{"compound": "C14H10Li2O6", "space_group": "P2_1/c", "system": "(10-2) surface, H-terminated, with H and 2 C beneath, from the bulk band edges", "method": "r²SCAN+rVV10", "ionisation energy [eV]": 5.21}
{"compound": "Ca3AsBr3", "space_group": "Pm-3m", "system": "(310) surface, terminated by Br (out of CaAsBr), with a half layer of Ca2Br2, Br (out of CaAsBr) and Ca2Br2 beneath, from the bulk band edges", "method": "r²SCAN+rVV10", "conduction band minimum below the vacuum level [eV]": 2.88}
{"compound": "Rb2VO(P2O7)", "space_group": "P212121", "system": "(011) surface, ending in O (out of 3 O) over 2 O (out of 3 O) and RbO", "method": "r²SCAN+U", "magnetization integrated within the sphere around each topmost V atom [μB]": 0.71}
{"compound": "Ag1.267Cu0.733ZnSnS4", "space_group": "I-42m", "system": "randomly mixed alloy", "method": "r2SCAN", "formation energy per atom [eV atom⁻¹]": -0.50}
{"compound": "monoclinic hafnium oxide", "space_group": "P2_1/c", "system": "In–Sn defect pair (In_Hf–Sn_Hf)", "method": "PBE0", "remark": "the host may rearrange around In_Hf–Sn_Hf(+1); the host may rearrange around In_Hf(+1)", "complex binding energy for In_Hf^{+1} + Sn_Hf^{0} → (In_Hf–Sn_Hf)^{+1} (positive means attraction) [eV]": 0.03}
{"compound": "rhombohedral gallium fluoride", "system": "Cu at an interstitial site (Cu_i), at the allowed chemical potentials that minimize its formation energy", "method": "r²SCAN with HSE06 band edges", "remark": "further charges may be stable", "E_f(q = +2, EF = E_VBM) [eV]": -7.07, "E_f(q = +1, EF = E_VBM) [eV]": -3.33, "E_f(q = -1, EF = E_VBM) [eV]": 11.70}
{"compound": "Ni0.5Zn1.5P2O7", "space_group": "C2/m", "system": "randomly mixed alloy", "method": "r²SCAN+U", "average Ni–O nearest-neighbor distance [Å]": 2.02, "average Zn–O nearest-neighbor distance [Å]": 2.03}
{"compound": "BaNbSbO6", "space_group": "P-31c", "system": "interstitial O", "method": "r²SCAN with HSE06 band edges", "ZPL position for hole capture by a center of charge -2 [eV]": 2.97, "Franck–Condon shift for hole capture at charge -2 [eV]": 1.39, "mean energy of the phonons coupled to hole capture by a centre of charge -2 [meV]": 43, "lower limit on the Huang–Rhys factor for hole capture by a center of charge -2": 32.3, "classical barrier for nonradiative hole capture in charge state -2 [eV]": 0.45, "Eem (radiative h⁺ capture, initial charge -2) [eV]": 1.58}